Simulation summary

## GeSnO2 in P4mm, at 2 GPa
PBEsol+U+D3(BJ) results
volume: 14 Å³ per atom

## CsICl2 (cesium dichloroiodate) in R-3m, #166
r²SCAN results
lowest optical phonon at the zone centre (negative if imaginary): 46.66 cm⁻¹